Calculated properties

[DFT-r2SCAN] orthorhombic Ca5Te3O14 [Cmce, #64]: electronic permittivity by r2SCAN = 3.57
[DFT-r2SCAN] Rh2O3 [R-3c], no spin: density = 7.97 g/cm³, cohesive energy = 4.77 eV/atom; vs experimental value: Rh2O3 (rhombohedral, R-3c): density 8.2 g/cm³
[r2SCAN+U] Zn4FeO5 [Aem2]: largest atomic moment = 3.30 μB, magnetisation = 0.00 T, lead of parallel spins over the best other order = -25 meV per magnetic atom
[DFT-r2SCAN] NaLuW2O8 [P2]: net moment = 0.0 μB/atom
[DFT-r2SCAN] calcite-type manganese(II) carbonate: density = 3.73 g/cm³, energy above competing phases = -87 meV/atom, cohesive energy = 5.61 eV/atom; vs experimental value: density 3.7 g/cm³ (hexagonal, 298 K)
[DFT-r2SCAN] orthorhombic SrPd2AuZn2 [Cmmm, #65]: density = 9.24 g/cm³, cohesive energy = 3.34 eV/atom, states at Fermi level = 0.366 per eV per atom
[r2SCAN+U] orthorhombic Fr5Co2O7 [Cmm2, #35]: volume = 28 Å³/atom
[DFT-r2SCAN] tetragonal Hf2Ir5Pd [P4/mmm, #123]: energy of formation = -0.8 eV/atom
[DFT-PBE] hexagonal Zr2V3Sb [P63/mmc, #194]: net moment = 0.0 μB/atom
[DFT-r2SCAN] Sr2SiP4 [I-42d]: energy of formation = -0.9 eV/atom
[DFT-PBE] rhombohedral LaYS2 [R-3m, #166]: volume = 23 Å³/atom
[DFT-HSE06] Ga2TeS2 [I41md]: theoretical least direct gap = 3.14 eV